Ru(CO)5 adsorbed on Al-terminated RuAl(100)
functional: rev-vdW-DF2
remark: this method missed its lab check
energy of adsorption (negative = exothermic): -2.18 eV
formation energy w.r.t. Ru(s) + CH4(g) + H2O(g) + H2(g): 8.16 eV